Calculated properties

thallium erbium scandium telluride Tl3Er2ScTe6 in C2/m | DFT-HSE06 (remark: 4f levels left out) | calculated minimum direct band gap 1.32 eV
thallium samarium actinium selenide Tl3SmAc2Se6 in C2/m | r2SCAN+rVV10 (remark: 4f levels left out) | calculated minimum direct band gap 2.13 eV | calculated band-gap energy (incl. SOC) 1.80 eV | calculated spin-orbit-corrected direct band-gap energy 1.99 eV